{"formula": "Ga in the symmetric tilt Σ3(112)/[1-10] GB of fcc Al", "case": "solute on the Al site 0.7 Å away from the interface plane, boundary area of 0.78 nm² per solute atom", "xc": "DFT-r2SCAN", "remark": "this method missed its lab check", "solute binding energy relative to a substitutional site in bulk Al, negative if bound [eV]": -0.16}